| Crystal | Symmetry | Case | Method | Remark | Result |
|---|---|---|---|---|---|
| AgZn$_2$Ga | #160 | (11-20) surface plane, t$_{film}$ = 8.7 Å | TM | doubtful | electronic density of states near the Fermi level (within about 0.2 eV) 0.318 states/eV per atom |
| Rh$_2$Pd | #139 | - | HSE06 | - | electronic density of states near the Fermi level (within about 0.2 eV) 1.185 states/eV per atom; average electron speed at the Fermi level 4.424 10⁵ m/s |
| Fe$_2$NiGa | #216 | (110) surface plane, t$_{film}$ = 8.0 Å | PBEsol | - | electronic density of states near the Fermi level (within about 0.2 eV) 0.748 states/eV per atom; DOS spin polarization near E$_F$ -33.37 %; maximum local spin moment 2.760 μ_B |
| Mn$_2$FeB$_2$ | #127 | - | LDA | - | electronic density of states near the Fermi level (within about 0.2 eV) 0.975 states/eV per atom; DOS spin polarization near E$_F$ 7.54 %; maximum local spin moment 1.343 μ_B |
| Y$_2$Pt$_2$Sn | #127 | (100) surface plane, t$_{film}$ = 7.6 Å | r²SCAN | - | electronic density of states near the Fermi level (within about 0.2 eV) 0.551 states/eV per atom |
| TaW$_2$MoP$_4$ | #187 | (11-20) surface plane, t$_{film}$ = 8.1 Å | optB88-vdW | - | electronic density of states near the Fermi level (within about 0.2 eV) 0.825 states/eV per atom |
| Zr3Co2Ga4 | C2/m | (010) surface, 8.1 Å film | r²SCAN | - | electronic density of states near the Fermi level (within about 0.2 eV) 0.684 states/eV per atom |
| MoIr | - | slab cut parallel to the (110) plane, roughly 10 Å in thickness, corresponding to a {100} face of the cubic parent | PBEsol+SOC | - | electronic density of states near the Fermi level (within about 0.2 eV) 0.941 states/eV per atom |
| Pd$_6$Cu$_2$Ge | #189 | (10-10) surface plane, t$_{film}$ = 18.8 Å | vdW-DF3-opt2 | - | electronic density of states near the Fermi level (within about 0.2 eV) 0.500 states/eV per atom |
| AgInSn | F-43m | - | HSE06 | - | electronic density of states near the Fermi level (within about 0.2 eV) 0.346 states/eV per atom; average electron speed at the Fermi level 13.32 10⁵ m/s |
| FePt4Pd4 | I4/mmm | - | LDA | - | electronic density of states near the Fermi level (within about 0.2 eV) 1.157 states/eV per atom; DOS spin polarization near E$_F$ -7.44 %; maximum local spin moment 3.151 μ_B |
| D019 WIr$_3$ | - | (10-10) surface plane, t$_{film}$ = 14.3 Å | r2SCAN+D3(BJ)-ATM | doubtful | electronic density of states near the Fermi level (within about 0.2 eV) 0.674 states/eV per atom |
| InNiGe | #216 | (110) surface plane, t$_{film}$ = 4.2 Å | r²SCAN | - | electronic density of states near the Fermi level (within about 0.2 eV) 0.537 states/eV per atom |
| LaNi$_2$SnP | #129 | (100) surface plane, t$_{film}$ = 4.3 Å | HSE06 | doubtful | electronic density of states near the Fermi level (within about 0.2 eV) 0.551 states/eV per atom |
| NbRu$_2$Al | #123 | - | LDA | - | electronic density of states near the Fermi level (within about 0.2 eV) 0.332 states/eV per atom; average electron speed at the Fermi level 4.311 10⁵ m/s |
| TiV$_2$Si$_6$ | #21 | (001) surface plane, t$_{film}$ = 12.8 Å | PBEsol | - | electronic density of states near the Fermi level (within about 0.2 eV) 0.668 states/eV per atom |